Computed values

HSE06 gives an aluminum dopant on a silicon site (AlSi) in CrB-type ZrSi (1 in 12) a N(E) within ~0.4 eV of E<sub>F</sub> of 0.243 states/eV per atom.